{"compound": "vacuum-separated Hf0.5Zr0.5O2 (-111) slab containing 5 cation layers and constructed from the monoclinic structure (space group P21/c)", "system": "clean (1×2) slab, Hf planes alternating with Zr planes", "method": "r2SCAN on r2SCAN+rVV10 geometries", "remark": "not checked against measurements", "surface formation energy (mean of both faces) [J/m²]": 1.20, "ΔE vs. bulk monoclinic (P21/c) [meV per cation]": 328.3, "size of the vacuum-level shift from one face to the other [eV]": 0.00}
{"compound": "slab model of the tetragonal HfO2 (100) surface (P42/nmc, free-standing, 8 cation layers)", "system": "both surfaces with 1 × (2 Cl in place of one O) per 37 Å² cell each, indexed to a 3.6 Å × 3.6 Å × 5.2 Å cell", "method": "PBEsol on r2SCAN+rVV10 geometries", "remark": "not checked against measurements; it may have no barrier to the lower form; only metastable", "surface formation energy (mean of both faces, relative to the crystal and free HCl and H2O at 0 K) [J/m²]": 0.51, "energy above the monoclinic bulk (space group P21/c), with HCl and H2O referenced to the free molecules at 0 K [meV per cation]": 282.0, "size of the vacuum-level shift from one face to the other [eV]": 0.00}